DFT (PBEsol) run on Ga diffusion in bulk Rh (remark: the same calculation in r2SCAN missed its lab check) finished: vacancy-mediated migration barrier of substitutional Ga on Rh sites, as an Ga–vacancy pair = 1.78 eV